1. Mo(211) + 12.4 S/nm² (adsorbed on the bare surface), 0.97 nm² surface cell: r²SCAN+rVV10 (remark: a rebuilt layer, which a real surface needn't reach; r2SCAN+rVV10's magnetism here may be an artefact) mean net atomic charge (Bader) before modification, surface Mo that gains 1 added S neighbors 0.07 e, post-modification mean Bader charge of surface Mo bound to 1 added S 0.18 e, d_bb(Mo–Mo), mean over intact back bonds, before modification, surface Mo bonded to 1 added S 2.714 Å, post-modification average Mo–Mo back-bond distance (unbroken bonds) at surface Mo sites with 1 added S 2.719 Å